{"compound": "O1-nickel dioxide", "space_group": "P-3m1", "system": "+1.5% uniaxial strain along [0001]", "method": "mTASK", "computed Eg [eV]": 1.8}
{"compound": "Nb3Pd2", "space_group": "I4/mmm", "method": "SCAN", "computed Eg [eV]": 0.0}
{"compound": "CaSbAsO₆", "space_group": "P-31m", "system": "on the lattice of SrSbAsO6", "method": "r2SCANh", "computed Eg [eV]": 4.2}
{"compound": "NpCo2Ge2", "space_group": "I4/mmm", "method": "TASK", "computed Eg [eV]": 0.0}
{"compound": "C₃H₂₀Cl₂N₂O₅Pt", "space_group": "P-1", "system": "at 1.5 GPa", "method": "r2SCAN+D3(BJ)", "computed Eg [eV]": 2.4}
{"compound": "C₆H₈B₂Te₄", "space_group": "P-1", "system": "at 0.5 GPa", "method": "r2SCAN+D3(BJ)", "computed Eg [eV]": 1.6}
{"compound": "Mg₅SnSe₄Te₂", "space_group": "P3m1", "method": "LC-ωPBE", "computed Eg [eV]": 5.5}
{"compound": "CuNb₂", "space_group": "I4/mcm", "system": "on the lattice of Nb2Pt", "method": "r2SCAN meta-GGA", "computed Eg [eV]": 0.0}
{"compound": "InSc₅N₆", "space_group": "P2/m", "method": "HSEsol", "computed Eg [eV]": 1.5}
{"compound": "ZrHf4Co", "space_group": "P4/mmm", "system": "+1.2% uniaxial strain along [001]", "method": "r2SCAN+SOC", "computed Eg [eV]": 0.0}
{"compound": "Mo₂Al₃Nb₄", "space_group": "P-3m1", "method": "HSE06 hybrid DFT", "computed Eg [eV]": 0.0}
{"compound": "Na2ZnSiS4", "space_group": "Pc", "system": "on the lattice of Ag2ZnSiS4", "method": "N12", "computed Eg [eV]": 3.8}
{"compound": "Ga2NSb", "space_group": "P3m1", "system": "at 5 GPa", "method": "HSEsol", "computed Eg [eV]": 0.0}
{"compound": "CdCa₂O₃", "space_group": "C2/m", "method": "HSE06 hybrid DFT", "computed Eg [eV]": 3.9}
{"compound": "Ti₂ZrPb₃O₉", "space_group": "Pm", "system": "+2.4% uniaxial strain along [001], other dimensions held", "method": "B3LYP", "computed Eg [eV]": 3.8}
{"compound": "Ga3B5N6Sb2", "space_group": "Pm", "system": "at 2.5 GPa", "method": "DFT-LDA", "computed Eg [eV]": 0.0}